monoclinic hafnium oxide [No. 14], Rh-for-Hf substitution (RhHf), charge 0, spin 1/2, about C1 symmetry, nucleus: O with 3 Hf at 2.08 to 2.13 Å, 2.67 Å from the atom with the most spin
functional: r²SCAN on HSE06 geometries
e²qQ/h for ¹⁷O: 0.79 MHz
local spin population from Voronoi analysis: 0.075 electrons

monoclinic zirconia, Ni-for-Zr substitution (NiZr), charge 0, spin 1, about C1 symmetry, nucleus: O with 3 Zr at 2.05 to 2.20 Å, 4.08 Å from the atom with the most spin
functional: HSE
remark: a lower, rearranged state exists; the sign means little, as η is near 1
e²qQ/h for ¹⁷O: 1.10 MHz
asymmetry of the EFG tensor: 0.97